DFT results

With HSE06, we obtain for YNi2In [P63/mmc] a N(E) within ~0.2 eV of EF of 0.490 states/eV per atom.
With r2SCAN, we obtain for the (100) surface of AgMg2BaSi [I4mm, no. 107] (9.1 Å film) a N(E) within ~0.2 eV of EF of 0.462 states/eV per atom.
Calculations on the (110) surface of ScNi2Ga [Fm-3m] (6.3 Å film) with HSE12s yield a N(E) within ~0.2 eV of EF of 0.547 states/eV per atom.
Calculations on the (110) surface of Mg2Zr2Ti [I4/mmm] (6.4 Å film) with r2SCAN yield a N(E) within ~0.2 eV of EF of 1.280 states/eV per atom.
With r2SCAN, we obtain for Ni7As2Te [I4/mmm, no. 139] a N(E) within ~0.2 eV of EF of 0.672 states/eV per atom.
Calculations on VTi2CN2 [I4/mmm, no. 139] with HSE06 yield a N(E) within ~0.2 eV of EF of 0.315 states/eV per atom.
With r²SCAN+SOC, we obtain for the (110) surface of HgCs2F6 [Fm-3m, no. 225] (9.6 Å film) (remark: doubtful: the cells may be in different spin or electronic states, so their differences needn't come from the stated change) a N(E) within ~0.2 eV of EF of 1.121 states/eV per atom.
With MS-PBEl, we obtain for the (110) surface of BiMg8 [I4/mmm, no. 139] (13.7 Å film) a N(E) within ~0.2 eV of EF of 0.491 states/eV per atom.
Calculations on the (100) surface of ZnNi2Ca2 [Immm, no. 71] (6.1 Å film) with LDA (remark: doubtful) yield a N(E) within ~0.2 eV of EF of 0.578 states/eV per atom.
With r2SCAN, we obtain for the (001) surface of Pt3RhNb [Cmcm, no. 63] (7.7 Å film) a N(E) within ~0.2 eV of EF of 0.758 states/eV per atom.
Calculations on the (11-20) surface of Ti4SiC2Sb [P-6m2] (4.7 Å film) with r²SCAN+SOC yield a N(E) within ~0.2 eV of EF of 0.562 states/eV per atom.
Calculations on the (100) surface of Fe3Mn [I4/mmm, no. 139] (6.9 Å film) with BEEF-vdW (remark: doubtful) yield a N(E) within ~0.2 eV of EF of 1.406 states/eV per atom, a spin polarization ratio near the Fermi energy of -14.42 % and a largest atomic spin magnetic moment of 3.236 μ_B.
With r2SCAN, we obtain for the (010) surface of HfFe2Si2 [Pbcm, no. 57] (10.4 Å film) (remark: doubtful) a N(E) within ~0.2 eV of EF of 0.445 states/eV per atom, a spin polarization ratio near the Fermi energy of -26.20 % and a largest atomic spin magnetic moment of 1.986 μ_B.
With v2-sregTM, we obtain for the (0001) surface of heazlewoodite-type trinickel diselenide (4.7 Å film) a N(E) within ~0.2 eV of EF of 1.394 states/eV per atom.
With r²SCAN-L, we obtain for the (100) surface of In3Zr2Sc [Cmmm, no. 65] (13.2 Å film) a N(E) within ~0.2 eV of EF of 0.919 states/eV per atom.
With PBEsol, we obtain for a (101) film of Hf3Si2 (about 8 Å thick) a N(E) within ~0.2 eV of EF of 0.810 states/eV per atom.